{"compound": "Y3NiRh2", "space_group": "Pnma", "method": "DFT-r2SCAN", "total magnetic moment per atom [μ_B/atom]": 0.00}
{"compound": "hexagonal Ga₂HgSi₄Se₂", "space_group": "P6₃/mmc", "method": "r2SCAN+rVV10", "total magnetic moment per atom [μ_B/atom]": 0.00}
{"compound": "orthorhombic HgBaCs₂SiTe₅", "space_group": "Pnma", "method": "DFT-r2SCAN", "total magnetic moment per atom [μ_B/atom]": 0.00}
{"compound": "tetragonal SnTiO₃", "space_group": "I4", "method": "DFT-r2SCAN", "total magnetic moment per atom [μ_B/atom]": 0.00}
{"compound": "rhombohedral Tm₃O₄F", "space_group": "R-3m", "method": "DFT-PBEsol", "remark": "4f moments left out", "total magnetic moment per atom [μ_B/atom]": 0.00}
{"compound": "Gd3GaO6", "space_group": "Cmc21", "method": "DFT-r2SCAN", "remark": "the magnetic order is undecided", "total magnetic moment per atom [μ_B/atom]": 0.00}
{"compound": "orthorhombic Ti₆SiN₄", "space_group": "Cmcm", "method": "DFT-r2SCAN", "total magnetic moment per atom [μ_B/atom]": 0.00}
{"compound": "orthorhombic TaMnO₄", "space_group": "Cmmm", "method": "DFT-r2SCAN", "total magnetic moment per atom [μ_B/atom]": 0.00}
{"compound": "TlPaO3", "space_group": "Pm-3m", "method": "HSEsol", "total magnetic moment per atom [μ_B/atom]": 0.00}
{"compound": "tetragonal Ti₁₁N₂₀", "space_group": "P4/mmm", "method": "DFT-r2SCAN", "total magnetic moment per atom [μ_B/atom]": 0.00}
{"compound": "cubic Pd₃ZnSe₄", "space_group": "P-43n", "method": "DFT-r2SCAN", "total magnetic moment per atom [μ_B/atom]": 0.00}
{"compound": "orthorhombic RuLa₂N₃", "space_group": "Immm", "method": "r2SCAN+rVV10", "total magnetic moment per atom [μ_B/atom]": 0.00}
{"compound": "cubic SnGe₄S₆", "space_group": "F-43m", "method": "DFT-r2SCAN", "total magnetic moment per atom [μ_B/atom]": 0.00}
{"compound": "hexagonal AlTbB₄", "space_group": "P6/mmm", "method": "DFT-r2SCAN", "remark": "4f moments left out", "total magnetic moment per atom [μ_B/atom]": 0.00}
{"compound": "orthorhombic perovskite lanthanum yttrium oxide", "method": "DFT-HSE06", "total magnetic moment per atom [μ_B/atom]": 0.00}
{"compound": "orthorhombic indium sulfide bromide", "space_group": "Pbca", "method": "DFT-HSE06", "total magnetic moment per atom [μ_B/atom]": 0.00}
{"compound": "orthorhombic ordered Ge₀.₇₅Si₀.₂₅O₂", "space_group": "Pmmm", "method": "DFT-r2SCAN", "total magnetic moment per atom [μ_B/atom]": 0.00}
{"compound": "orthorhombic Ga₂MgGeN₄", "space_group": "Pmn2₁", "method": "r2SCAN+rVV10", "total magnetic moment per atom [μ_B/atom]": 0.00}
{"compound": "tetragonal ZnAg₂SiTe₄", "space_group": "I-4", "method": "DFT-r2SCAN", "total magnetic moment per atom [μ_B/atom]": 0.00}
{"compound": "monoclinic Tc₂Zr₂C₃", "space_group": "C2/m", "method": "DFT-PBEsol", "total magnetic moment per atom [μ_B/atom]": 0.00}
{"compound": "triclinic Ga₃MnO₆", "space_group": "P1", "method": "r2SCAN+U", "remark": "the magnetic order is undecided", "total magnetic moment per atom [μ_B/atom]": 0.00}
{"compound": "Rb3Zn4As4Br", "space_group": "P4/mmm", "method": "DFT-PBEsol", "total magnetic moment per atom [μ_B/atom]": 0.00}
{"compound": "tetragonal Pd₂Mg₉La", "space_group": "I4₁/amd", "method": "DFT-r2SCAN", "total magnetic moment per atom [μ_B/atom]": 0.00}
{"compound": "YSiHBrF3", "space_group": "P2/m", "method": "DFT-r2SCAN", "total magnetic moment per atom [μ_B/atom]": 0.00}